{"formula": "amorphous ZrO2", "case": "reaction Zr-O + H2 → Zr-H + H-O of one molecule with one Zr-O bond, at one 2.12 Å bond picked as typical, with the attacked Zr bonded to 7 O, and the leaving O to 3 Zr at angles of 107° and 108° to the bond, at the transition state", "xc": "r2SCAN+rVV10", "remark": "a learned potential made the glass; other bonds change too; the attacked bond doesn't fully break", "Bader charge of the attacked Zr [e]": 2.64, "Bader charge of the leaving O [e]": -1.28, "Bader charge of the molecule's attacking H [e]": -0.45, "Bader charge of the transferred H [e]": 0.47}
{"formula": "Zr₂Al₂O₇ with an amorphous structure", "case": "reaction Zr-O + HF → Zr-F + H-O of one molecule with one Zr-O bond, at one 2.12 Å bond picked for a low transition state, with the attacked Zr bonded to 6 O, and the leaving O to 2 Al and 1 Zr at angles of 108° and 130° to the bond, in the product", "xc": "r2SCAN+rVV10", "remark": "a learned potential made the glass; other bonds change too; the molecule falls apart with no barrier; the attacked bond doesn't fully break", "Bader charge of the attacked Zr [e]": 2.67, "Bader charge of the leaving O [e]": -1.48, "Bader charge of the molecule's F [e]": -0.82, "Bader charge of the transferred H [e]": 0.65}